Crystal  Space group  System  Theory  Remark  Result
gaseous WO2(OH)  -  name: hydroxodioxotungsten  binary-encounter-Bethe (BEB) theory on Hartree-Fock orbitals with an ωB97M-V threshold  not checked against measurements; Hartree-Fock's electronic state may differ from DFT's  total electron-impact ionization cross section at 10 eV 0.0125 Å²; total electron-impact ionization cross section at 12 eV 0.138 Å²; total electron-impact ionization cross section at 15 eV 0.537 Å²; total electron-impact ionization cross section at 20 eV 2.07 Å²; total electron-impact ionization cross section at 30 eV 4.63 Å²; total electron-impact ionization cross section at 50 eV 7.03 Å²
rock-salt magnesia  -  Hᵢ defect, charge state -1, free-carrier scattering neglected, defect concentration 1 × 10²⁰ cm⁻³  HSE06 (partly with r²SCAN force constants) + T-matrix and Boltzmann transport  the same calculation in r2SCAN missed its lab check on dopants that give free carriers; the defect's scattering is probably a little low  lattice thermal conductivity at 300 K (free paths limited by boundaries to 20 nm) 16.1 W/(m K); lattice thermal conductivity at 300 K (free paths limited by boundaries to 100 nm) 24.7 W/(m K); lattice thermal conductivity at 300 K (free paths limited by boundaries to 1000 nm) 32.9 W/(m K)
Σ3 (551̄)/(117)[11̄0] ATGB in CsCl-type RuAl  -  -  r2SCAN meta-GGA  -  radius of the largest interstitial hole, to the nearest nucleus 2.10 Å
amorphous Si3N4  -  reaction Si-N + NH3 → Si-NH2 + H-N of one molecule with one Si-N bond, at one 1.8 Å bond picked for a low transition state, with the attacked Si bonded to 4 N, and the leaving N to 3 Si at angles of 114° and 115° to the bond  r²SCAN on r²SCAN+rVV10 geometries  barely checked against measurements; a learned potential made the glass; other bonds change too; probably about 0.2 eV too low, to judge by coupled cluster on molecules; the attacked bond doesn't fully break  transition-state energy (relative to the free gas and the empty glass) 1.26 eV
gas-phase reaction SiH3CH2CHCH2 → SiH3CHCHCH2 + H  -  -  r²SCAN+rVV10//PBE0-D3(BJ)  not checked against measurements  reaction enthalpy at 298 K 330.1 kJ/mol
W(110) (clean surface)  -  HfCl4 adsorbed on a full inhibitor layer of trimethoxy(propyl)silane (bound by Si(nPr)(OMe)3 → SiC5H13O2* + CH2O* + ½ H2; 2.0 per nm²), cell footprint 1.48 nm², gas pressure set to 10 Pa  transition-state theory on optB88-vdW//r²SCAN+rVV10  not checked against measurements; with estimated vibrations  log10 of the equilibrium fractional coverage by the intact molecule, ignoring reactions (250 °C) 0.0
the reactant complex of the gas-phase protolysis Nb((CH3)3CN)(N(CH3)2)3 + HCOOH → Nb((CH3)3CN)(N(CH3)2)2(HCOO) + HN(CH3)2  -  singlet  ωB97X-D3(BJ)  -  Nb-N distance (bond that the reaction breaks) 2.08 Å; Nb-N Mayer bond order (bond that the reaction breaks) 0.63; H-O distance (bond that the reaction breaks) 1.05 Å; H-O Mayer bond order (bond that the reaction breaks) 0.78; Nb-O distance (bond that the reaction forms) 3.89 Å; Nb-O Mayer bond order (bond that the reaction forms) 0.05
hydrolytic Si–N scission mediated by aqueous H₂SO₄ in a Si(NHSiH₃)₃-NH₂ cluster representing silicon nitride  -  reactants plus 3 explicit H2O, preformed etchant complex conc. 1 M, associative mechanism, alt. to lowest path found  PBE0-D3(BJ)/SMD//B3LYP-D4  this method missed its lab check; ωB97M-V's Si-N barriers are far below those from measured etch rates  Gibbs energy barrier at 25 °C (largest rise from the reactants or any minimum reached first) 49.2 kJ/mol
freestanding (101)-oriented ZrO₂ thin film 7 cation layers thick, cut from the ferroelectric orthorhombic Pca2_1 phase  -  polar c axis, bare surfaces  r²SCAN on r²SCAN+rVV10 geometries  not checked against measurements; includes the effect of the field from its faces' net charge; it may have no barrier to the lower form; only metastable  excess energy per surface area (mean of both faces, relative to the crystal) 1.888 J/m²; energy relative to the bulk monoclinic (P21/c) phase 674.1 meV per cation
an O vacancy near the interface of amorphous HfO2 on amorphous InGaZnO4  -  0.7 Å into the amorphous HfO2 from interface 2, total charge +2, reaction: H in the O vacancy + H on a nearby anion → the vacancy + H2  HISS + transition-state theory with a kT/h prefactor  one path at one site in one model; the reactants have a lower arrangement; not checked against measurements  log10 of the zero-point-corrected forward rate per second (at 125 °C) 7.7; log10 of the zero-point-corrected forward rate per second (at 400 °C) 10.1
SiOCH, modeled as methylated amorphous SiO₂ with 2.8 Si-CH₃ and 1.4 OH per nm²  -  reaction O-H* + Ru(EtCp)2 → O-Ru(EtCp)* + EtCpH (Ru(EtCp)2 = bis(ethylcyclopentadienyl)ruthenium) at a full inhibitor layer of HCOOH (bound by HCOOH + OH* → CHO2* + H2O; 1.4 per nm²), less one molecule per cell,, cell footprint 1.45 nm², gas pressure set to 10 Pa  transition-state theory on rev-vdW-DF2//r²SCAN+rVV10  not checked against measurements; one patch of a glass that a learned potential made; the slab may have a lower form; with estimated vibrations  Arrhenius activation energy of the reaction from the adsorbed state (250 °C) 2.29 eV; log10 of the rate constant of the reaction from the adsorbed state in s⁻¹ (250 °C) -8.9; log10 of the reverse rate constant in s⁻¹ (250 °C) 7.7; Arrhenius activation energy of desorption of the gaseous product (250 °C) 1.28 eV; log10 of the rate constant of desorption of the gaseous product in s⁻¹ (250 °C) 6.9; log10 of the reaction probability per collision (250 °C) -23.4
gas-phase reaction InF3 + H2O → InF2(OH) + HF  -  -  CCSD(T)//PBE0-D3(BJ)  not checked against measurements  reaction enthalpy at 298 K 14.4 kJ/mol
gas-phase RhO⁺ production via e⁻ + RhO(OH) → RhO⁺ + OH + 2e⁻  -  -  CCSD(T)//ωB97X-D3(BJ)  not checked against measurements; some of this molecule's thresholds have a large triples correction  thermochemical threshold energy at 0 K 11.88 eV
reaction Ru(CH2CHCHCH2)(PhEt)* → Ru(cyclo[C(CHCH3)CHCHCHCHCH])(CH2CHCHCH2)* + H* on Ru(0001)  -  PhEt: ethylbenzene  RPBE//rev-vdW-DF2  -  activation barrier from the adsorbed reactant 0.56 eV; energy of the transition state relative to the gas-phase reactant 0.15 eV
low-density amorphous structure of InGaZnO₄ at 5.53 grams per cubic centimetre  -  O atom (bonded to 4 In; 3.38 Å from the defect) at an O vacancy (charge 0; the missing O was bonded to 2 In, 1 Ga and 1 Zn; nearest metals Ga at 1.4 Å, Zn at 1.6 Å, In at 2.5 Å, In at 2.9 Å and Ga at 3.1 Å)  HSE06 on r²SCAN geometries  such values missed their lab check; a learned potential made the glass  quadrupole coupling C_Q of ¹⁷O 2.78 MHz
gaseous SiCl(NH2)2  -  name: diamidochlorosilicon  binary-encounter-Bethe (BEB) theory on Hartree-Fock orbitals with an ωB97M-V threshold  not checked against measurements  electron-impact ionization rate coefficient (Maxwellian electrons, kT = 2 eV) 4.6e-16 m³/s; electron-impact ionization rate coefficient (Maxwellian electrons, kT = 3 eV) 2.9e-15 m³/s; electron-impact ionization rate coefficient (Maxwellian electrons, kT = 5 eV) 1.7e-14 m³/s; electron-impact ionization rate coefficient (Maxwellian electrons, kT = 10 eV) 8.1e-14 m³/s
interstitially incorporated Cu in amorphous Ta₃N₅  -  charge state +2, ground-state site in each structural model, averaged over models  r2SCAN meta-GGA  a learned potential made the glass  Bader charge of Cu 0.96 e; net spin moment 1 μB
gas-phase reaction Y(tBu)3 → YH(tBu)2 + Me2C=CH2  -  -  r²SCAN-D4//PBE0-D3(BJ)  not checked against measurements; the saddle lies below the separated products  activation enthalpy at 298 K (one step) 43.1 kJ/mol
aqueous C6H5N3  -  singlet, protonated at ring N; ligand, in any protonation state: benzotriazole  ωB97M-V/SMD//B3LYP-D4 with no outer waters  -  intrinsic atomic orbital charge on the most negative donor atom -0.27 e; intrinsic atomic orbital charge on the most positive H 0.377 e
non-crystalline In–Ga–Zn oxide with [In]:[Ga]:[Zn] = 2:1:2  -  In atom (bonded to 6 O; 2.76 Å from the defect) at interstitial H (charge +1; as a hydroxyl; nearest metals Ga at 2.3 Å, Ga at 2.3 Å, Zn at 2.7 Å, In at 2.8 Å and Zn at 3.0 Å)  r2SCAN meta-GGA  not checked against measurements; a learned potential made the glass; without the cell's charged background, about 0.2 eV higher per unit of positive charge; with the core hole its sign may differ  initial-state In 1s binding-energy shift (relative to its element's mean in the defect-free film) -0.36 eV; initial-state In 1s binding-energy shift (relative to the same atom without the defect) 0.15 eV
W on Mo's site beside an adatom of H in free-standing monolayer 2H-MoS2  -  -  r²SCAN+rVV10+SOC  such values missed their lab check  transition level above valence band (+1/0) 0.95 eV; transition level below conduction band (+1/0) 0.78 eV; transition level relative to the vacuum level (+1/0) -5.18 eV; transition level above valence band (0/-1) 1.80 eV; transition level below conduction band (0/-1) -0.07 eV; transition level relative to the vacuum level (0/-1) -4.33 eV
4H-silicon carbide  -  W_Si defect, 4H polytype, quasicubic silicon site, +2 charge state  HSE06 (partly with r²SCAN force constants) + T-matrix  not checked against measurements; the defect's scattering is probably a little low; a weak resonance can come from the cell's size; from a small supercell, whose images affect the defect strongly  resonant phonon-scattering frequency 3.7 THz
clean (110) surface of molybdenum in comparison with amorphous SiO₂ bearing 4.1 OH per square nanometer  -  initial uptake of MoOCl4 after the inhibitor aniline (100 Pa; a layer with a one-molecule gap in each cell wherever it stays), p_precursor = 10 Pa  transition-state theory on optB88-vdW//r²SCAN+rVV10 (no better than guessing on published processes)  r2SCAN+rVV10 missed its lab check on sticking probabilities; first steps on ideal surfaces, not a film's selectivity; one patch of a glass that a learned potential made; the slab has a lower form; this approach missed its lab check on selectivity; uptake on Mo(110) may be too high  log10 of the uptake rate on Mo(110) over that on SiO2 (250 °C) 1.1; log10 of the uptake rate on Mo(110) over that on SiO2 (400 °C) 1.9; log10 of the uptake rate on Mo(110) over that on SiO2 (550 °C) 2.4
Mn-doped m-ZrO₂ (P21/c), 6.25 cat% Mn, with 3.12% compensating O vacancies  -  unstressed, disorder represented by a single Zr₃₀Mn₂O₆₂ quasirandom cell  HSE06 hybrid DFT  not checked against measurements  theoretical band gap (counting any defect levels) 3.97 eV
pseudomorphic Au overlayer on clean TaC(100)  -  -  DFT (PBEsol)  the same calculation in r2SCAN+rVV10 missed its lab check on wetting  energy per atom to add monolayer 1 from the unstrained bulk metal (negative if it wets) 0.73 eV; energy per atom to add monolayer 2 from the unstrained bulk metal -0.34 eV; energy per atom to add monolayer 3 from the unstrained bulk metal -0.01 eV; change in surface energy from the first monolayer, against the bulk metal 1.18 J/m²; binding energy per atom of the first monolayer against free atoms (positive if bound) 3.00 eV
bare p(2×2)-reconstructed Si(100) surface (buckled dimers)  -  etch step CH2F2(g) → CH2F (on 1 Si) + F (on 1 Si) (CH2F2 breaking its C-F bond), computational cell spanning 1.18 nm² in the surface plane  transition-state theory on RPBE//r²SCAN+rVV10  not checked against measurements  log10 of the rate of crossing the barrier in s⁻¹ (from the gas at 1 Torr, per free site, 25 °C) -7.7; log10 of the rate of crossing the barrier in s⁻¹ (from the gas at 1 Torr, per free site, 250 °C) -3.5; log10 of the rate of crossing the barrier in s⁻¹ (from the gas at 1 Torr, per free site, 600 °C) -1.0
the gas-phase dissociative electron attachment e⁻ + SiOCl2 → SiCl2 + O⁻  -  -  PBE0-D3(BJ)//ωB97X-D3(BJ)  not checked against measurements  thermochemical threshold energy at 0 K 3.97 eV
reaction Mo((CH3)3CN)2* + O* → Mo(CH3C(CH2)(CH3)N)((CH3)3CN)* + OH* on Mo(111)  -  -  harmonic transition-state theory on RPBE//rev-vdW-DF2  -  log10 of the forward rate constant in s⁻¹ (200 °C, per site at unit coverages) 4.2; log10 of the forward rate constant in s⁻¹ (300 °C, per site at unit coverages) 5.7; log10 of the forward rate constant in s⁻¹ (400 °C, per site at unit coverages) 6.7; log10 of the backward rate constant in s⁻¹ (300 °C, per site at unit coverages) 7.9
gas-phase reaction NiBr2 + SiH4 → NiHBr + SiH3Br  -  -  ωB97M(2)//PBE0-D3(BJ)  not checked against measurements; the saddle lies below the separated products; oxidative addition wasn't searched  activation enthalpy at 298 K (one step, from separated reactants) 61.6 kJ/mol
RuSi  Pm-3m  H migration by the interstitial mechanism  r2SCAN meta-GGA  not checked against measurements  migration barrier for diffusion in three dimensions (without zero-point energy) 0.17 eV; migration barrier for diffusion in three dimensions (with zero-point energy) 0.11 eV
cation-deficient wurtzite Al₀.₇₅Sc₀.₂₅N with 4.17% of cation sites vacant to compensate Ge on 12.5% of cation sites  -  unstressed, disorder represented by a single Al₂₈Sc₁₂Ge₆N₄₈ quasirandom cell  r²SCAN+rVV10  this method missed its lab check  electromechanical coupling kt² 12.7 %
(Sc, Ta)-codoped t-HfO₂ (P42/nmc) with dopants on 12.5% and 12.5% of cation sites, respectively  -  unstressed, disorder represented by a single Hf₂₄Sc₄Ta₄O₆₄ quasirandom cell  HSE06 hybrid DFT  not checked against measurements; the tetragonal cell is distorted, and is tetragonal only on average  shortest edge of the pseudocubic cell 5.053 Å; middle edge of the pseudocubic cell 5.059 Å; longest edge of the pseudocubic cell 5.214 Å